Simulation summary

Q: What does LAK on r²SCAN geometries give for a Ga atom (bonded to 4 O at 1.82 to 1.87 Å) in underdense amorphous InGaZnO4 of density 4.75 g/cm³ (sample 4, generated by quenching, no defect introduced) (remark: such values missed their lab check; a learned potential made the glass)?
A: The ⁷¹Ga QCC (C_Q) is 10.3 MHz.